Calculated properties

When Ba3NiO4 (R3c, No. 161) is calculated with HSE06, the calculated E_g^dir is 3.65 eV and the calculated energy gap including spin-orbit interaction is 3.55 eV.